Crystal; System; Method; Remark; Result
a free-standing (111) film of 5 cation layers cut from polar orthorhombic (Pca21) Hf0.5Zr0.5O2; polar axis c, Hf and Zr in alternate planes, 1×2 cell, with 3 × (OH⁻ added on the positive face and H⁺ added on the negative face) per 91 Å² cell; r2SCAN+rVV10; not checked against measurements; "mean bond distance to the cations for 2-coordinate OH on the positively polarised face 2.20 Å; Bader charge averaged over OH species bonded to 2 cations at the surface with positive bound charge -0.70 e"
free-standing (001) slab of polar orthorhombic (Pca21) ZrO₂ with 4 cation layers; polar along c, each face carrying 2 H₂O per 27 Å² cell, with 1 H⁺ fewer on the positive face and 1 more on the negative face; r2SCAN+rVV10; not checked against measurements; "average cation–OH bond length for 2-fold coordinated OH on the negative polar surface 2.20 Å; mean Bader charge of μ_2-OH on the face at the negative end of the polarization -0.69 e; mean bond distance of H₂O with 1 neighboring cation at the surface with negative polarization charge 2.29 Å; Bader charge averaged over H₂O species bonded to 1 cation at the surface with negative bound charge -0.02 e"
free-standing (111) slab of polar orthorhombic (Pca21) HfO₂ with 8 cation layers; top and bottom surfaces each with 4 adsorbed H₂O per 45 Å² cell, polar direction c; r2SCAN+rVV10; not checked against measurements; "average cation–OH bond length for 2-fold coordinated OH on the negative polar surface 2.13 Å; mean Bader charge of μ_2-OH on the face at the negative end of the polarization -0.68 e; mean Bader charge of H2O bound to no cations (at the polarization's negative face) 0.00 e; mean bond distance of H₂O with 1 neighboring cation at the surface with negative polarization charge 2.29 Å; Bader charge averaged over H₂O species bonded to 1 cation at the surface with negative bound charge 0.02 e"